Calculated properties

Compound; Symmetry; System; Method; P K-edge energy at the first inflection point (full core hole) [eV]; Photon energy of the first P K-edge NEXAFS peak (FCH) [eV]; Absorption cross-section at the first P K-edge peak with a full core hole [Mb]; P K-edge XAS energy at maximum intensity, E_max (FCH) [eV]
Li3Bi5(PO4)6; P1; element: P, hole: whole; r2SCAN, with a whole hole; 2149.7; 2152.9; 0.579; 2152.9
ZnGeP2O8; C2/m, no. 12; element: P, hole: whole; r2SCAN, with a whole hole; 2149.8; 2152.4; 0.825; 2152.4
CeLi2P2; P-3m1, no. 164; element: P, hole: whole; r2SCAN, with a whole hole; 2141.2; 2141.8; 0.07; 2149.7